At the ωB97X-D3(BJ) level, gaseous SiF3(StBu)⁻ (doublet, in loosely held pieces, anion of: (tert-butanethiolato)trifluorosilane) shows a Si-F distance (min.) of 1.621 angstrom and a silicon–sulfur distance of 1.984 angstrom. According to ωB97X-D3(BJ), gaseous SiF3(O2CH)⁺ (doublet, cation of: trifluoro(formato)silane) has a length of the shortest bond between central Si and ligand F of 1.544 angstrom, a maximum centre-to-ligand Si–F distance of 1.556 angstrom, a length of the shortest bond between central Si and ligand O of 1.740 angstrom, a maximum centre-to-ligand Si–O distance of 3.170 angstrom, a narrowest F–Si–F angle of 114 degrees and a largest fluorine–silicon–fluorine bond angle of 115 degrees.